optB88-vdW predicts that PdHF6 (C2/m) (-0.75% biaxial strain in the (001) plane) (remark: doubtful: the average over energy may be far from the value at the Fermi level itself, and can even change the other way) has a density of electronic states g(E) within roughly 0.2 eV on either side of the Fermi level of 0.751 states/eV per atom.
PET-OMat-S (machine-learned potential) predicts that LaMnPtGe2 (#119) ((001) in-plane biaxial strain of -2%) has a total energy per atom referenced to zero strain of 6.257 meV atom⁻¹ and a mean biaxial stress (tension positive) of -2.638 GPa.
r2SCAN+D4 predicts that K3Na2AuO2Te (P-4m2) has a mean atomic volume of 27 A^3/atom.
HSE06+D3(BJ) predicts that WTa3Se8 (P-6m2) has a calculated Eg of 0.0 eV.
LDA gives 2Ha-tantalum diselenide (under uniaxial strain of +2.4% in the [1-100] direction) a density of electronic states g(E) within roughly 0.2 eV on either side of the Fermi level of 0.846 states/eV per atom.
r2SCANh gives Pb2Sn6Se7S (#8) a calculated Eg of 1.1 eV.
PBEsol+SOC predicts that Ir3Co (I4/mmm) has a magnetic moment of 0.2 μB per atom.
LDA predicts that theta-TaN (P-6m2) (-1.2% biaxial strain in the (10-10) plane) has a density of electronic states g(E) within roughly 0.2 eV on either side of the Fermi level of 0.040 states/eV per atom, a total energy per atom referenced to zero strain of 8.213 meV atom⁻¹ and a mean biaxial stress (tension positive) of -10.64 GPa.
r2SCAN+rVV10 predicts that Pb4O2TeSe (#38) (remark: doubtful) has a mh* (harmonic average over directions) of 0.463 m₀.
HSE06+D3 predicts that C4Br4S3 (#2) has a d_max from Br to its first coordination shell of 2.207 angstrom.
HISS gives Nb3Mo3GaGe (#146) a mean atomic volume of 16 A^3/atom.
HSE12s predicts that Sc2CI2 (#164) has a calculated smallest direct gap of 2.024 eV.